formula  case  method  remark  result
amorphous In-Ga-O with In:Ga = 3:1  108 O atoms, quenched structure 2, no defects  HSE06 on r2SCAN geometries  such values missed their lab check; a learned potential made the glass  mean size of the quadrupole coupling C_Q of ¹⁷O (over all) 3.85 MHz; mean size of the quadrupole coupling C_Q of ¹⁷O (over the 53 bonded to 3 metals) 4.99 MHz; mean size of the quadrupole coupling C_Q of ¹⁷O (over the 55 bonded to 4 metals) 2.75 MHz
amorphous In-Zn-O with In:Zn = 1:1  90 O atoms, quenched structure 1, no defects  HSE06 on r2SCAN geometries  such values missed their lab check; a learned potential made the glass  mean size of the quadrupole coupling C_Q of ¹⁷O (over all) 2.71 MHz; mean size of the quadrupole coupling C_Q of ¹⁷O (over the 18 bonded to 3 metals) 4.53 MHz; mean size of the quadrupole coupling C_Q of ¹⁷O (over the 71 bonded to 4 metals) 2.27 MHz
low-density amorphous structure of InGaZnO4 at 4.75 grams per cubic centimetre  defect-free  HSE06 on r2SCAN geometries  such values missed their lab check; a learned potential made the glass  mean size of the quadrupole coupling C_Q of ¹⁷O (mean over 8 quenched samples) 4.45 MHz; mean size of the quadrupole coupling C_Q of ¹⁷O (lowest of 8 quenched samples) 4.12 MHz; mean size of the quadrupole coupling C_Q of ¹⁷O (highest of 8 quenched samples) 4.62 MHz; scatter (1σ) of the mean size of the quadrupole coupling C_Q of ¹⁷O (over 8 quenched samples) 0.15 MHz; mean size of the quadrupole coupling C_Q of ⁶⁷Zn (mean over 8 quenched samples) 28.5 MHz; mean size of the quadrupole coupling C_Q of ⁶⁷Zn (lowest of 8 quenched samples) 24.8 MHz
amorphous In2O3  defect-free  DFT-r2SCAN  such values missed their lab check; a learned potential made the glass  mean size of the quadrupole coupling C_Q of ¹⁷O (mean over 4 quenched samples) 3.10 MHz; mean size of the quadrupole coupling C_Q of ¹⁷O (lowest of 4 quenched samples) 2.94 MHz; mean size of the quadrupole coupling C_Q of ¹⁷O (highest of 4 quenched samples) 3.32 MHz; scatter (1σ) of the mean size of the quadrupole coupling C_Q of ¹⁷O (over 4 quenched samples) 0.16 MHz